Simulation summary

Task: estimate the r²SCAN result for interstitial boron in CoFe$_2$Sn$_3$ (Cmmm, #65).
Answer: B binding energy (one added atom) -2.01 eV, effective volume of one added boron atom -3.1 Å^3 and change in total magnetic moment of the cell on adding one B atom -1.6 μ_B

Q: What does r²SCAN+U give for interstitial B in BaDyFe4O7 (P1) (remark: with the framework broken)?
A: The B binding energy (one added atom) is 0.55 eV.

Q: What does r²SCAN give for interstitial boron in InPt$_5$ (Cmmm, #65)?
A: The B binding energy (one added atom) is 0.54 eV, the effective volume of one added boron atom is 9.7 Å^3 and the change in total magnetic moment of the cell on adding one B atom is 0.00 μ_B.

Q: What does r²SCAN give for interstitial B in Ta3B2 (P4/mbm)?
A: The B binding energy (one added atom) is -2.59 eV, the effective volume of one added boron atom is 10.0 Å^3 and the change in total magnetic moment of the cell on adding one B atom is 0.00 μ_B.

Q: What does r²SCAN give for interstitial boron in Ba$_2$GaZn (P2$_1$/m, #11)?
A: The B binding energy (one added atom) is -1.13 eV, the effective volume of one added boron atom is 4.4 Å^3 and the change in total magnetic moment of the cell on adding one B atom is -0.75 μ_B.

Task: estimate the r²SCAN result for interstitial boron in alpha-MgPd$_3$ (I4/mmm, #139).
Answer: B binding energy (one added atom) 1.58 eV, effective volume of one added boron atom 9.7 Å^3 and change in total magnetic moment of the cell on adding one B atom 0.00 μ_B

Q: What does r²SCAN give for interstitial boron in NZr$_3$ (R$\bar{3}$c, #167)?
A: The B binding energy (one added atom) is 0.66 eV, the effective volume of one added boron atom is 5.7 Å^3 and the change in total magnetic moment of the cell on adding one B atom is 0.00 μ_B.

Task: estimate the r²SCAN result for interstitial B in Ti2SiC (P63/mmc) (remark: sensitive to the k-mesh).
Answer: B binding energy (one added atom) -0.27 eV

Q: What does r²SCAN give for interstitial boron in Pd$_6$TlZr (P4/mmm, #123)?
A: The B binding energy (one added atom) is 0.65 eV, the effective volume of one added boron atom is 7.9 Å^3 and the change in total magnetic moment of the cell on adding one B atom is 0.00 μ_B.

Task: estimate the r²SCAN result for interstitial boron in BiCaPd$_6$ (P4/mmm, #123).
Answer: B binding energy (one added atom) 1.47 eV, effective volume of one added boron atom 8.7 Å^3 and change in total magnetic moment of the cell on adding one B atom 0.00 μ_B

Task: estimate the r²SCAN result for interstitial boron in CN$_3$Zr$_4$ (R$\bar{3}$m, #166) (remark: with one N atom pushed out of its site).
Answer: B binding energy (one added atom) -3.35 eV and effective volume of one added boron atom 13.8 Å^3

Q: What does r²SCAN give for interstitial boron in rutile O$_2$Sn (remark: may include the filling of a band)?
A: The B binding energy (one added atom) is -2.06 eV.

Q: What does GGA-PBEsol give for interstitial boron in CoSi$_4$ (I4/mmm, #139)?
A: The B binding energy (one added atom) is -1.88 eV, the effective volume of one added boron atom is 7.9 Å^3 and the change in total magnetic moment of the cell on adding one B atom is 0.00 μ_B.

Task: estimate the r²SCAN result for interstitial boron in EuMgPd (Pnma, #62).
Answer: B binding energy (one added atom) -1.38 eV, effective volume of one added boron atom 10.4 Å^3 and change in total magnetic moment of the cell on adding one B atom 0.99 μ_B

Task: estimate the r²SCAN result for interstitial B in Ni5Si2 (Cccm).
Answer: B binding energy (one added atom) 0.13 eV, effective volume of one added boron atom 5.9 Å^3 and change in total magnetic moment of the cell on adding one B atom 0.00 μ_B

Task: estimate the r²SCAN result for interstitial boron in O$_9$Sr$_3$W$_2$ (C2/c, #15).
Answer: B binding energy (one added atom) -1.42 eV, effective volume of one added boron atom 13.4 Å^3 and change in total magnetic moment of the cell on adding one B atom 2.98 μ_B

Task: estimate the r²SCAN result for interstitial boron in α-NiS (P6$_3$/mmc, #194) (remark: with the framework broken).
Answer: B binding energy (one added atom) -2.33 eV

Task: estimate the r²SCAN result for interstitial boron in NTiZr$_2$ (Immm, #71).
Answer: B binding energy (one added atom) 0.78 eV, effective volume of one added boron atom 7.2 Å^3 and change in total magnetic moment of the cell on adding one B atom 0.00 μ_B

Task: estimate the r²SCAN result for interstitial boron in Fe$_7$Ni$_5$ (Cmmm, #65).
Answer: B binding energy (one added atom) -0.39 eV, effective volume of one added boron atom 7.9 Å^3 and change in total magnetic moment of the cell on adding one B atom -1.31 μ_B

Q: What does r²SCAN give for interstitial boron in TiW$_7$ (Im$\bar{3}$m, #229)?
A: The B binding energy (one added atom) is -1.49 eV, the effective volume of one added boron atom is 10.9 Å^3 and the change in total magnetic moment of the cell on adding one B atom is 0.00 μ_B.

Q: What does r²SCAN give for interstitial B in Ni3N (P6322)?
A: The B binding energy (one added atom) is -0.14 eV, the effective volume of one added boron atom is 8.0 Å^3 and the change in total magnetic moment of the cell on adding one B atom is 0.00 μ_B.

Q: What does r²SCAN+rVV10 give for interstitial boron in ordered Hg$_{0.5}$Cd$_{0.5}$Te (P$\bar{4}$m2, #115) (remark: may include the filling of a band)?
A: The B binding energy (one added atom) is -2.98 eV.

Q: What does r²SCAN give for interstitial boron in ordered W$_{0.875}$Mo$_{0.125}$ (R$\bar{3}$m, #166)?
A: The B binding energy (one added atom) is -2.09 eV, the effective volume of one added boron atom is 9.8 Å^3 and the change in total magnetic moment of the cell on adding one B atom is 0.00 μ_B.

Task: estimate the r²SCAN result for interstitial B in Pt3Ge2 (Pnma).
Answer: B binding energy (one added atom) -1.38 eV, effective volume of one added boron atom 9.3 Å^3 and change in total magnetic moment of the cell on adding one B atom 0.00 μ_B

Task: estimate the r²SCAN result for interstitial boron in GaN$_3$Ti$_4$ (P6$_3$/mmc, #194).
Answer: B binding energy (one added atom) -1.49 eV, effective volume of one added boron atom 1.2 Å^3 and change in total magnetic moment of the cell on adding one B atom 0.00 μ_B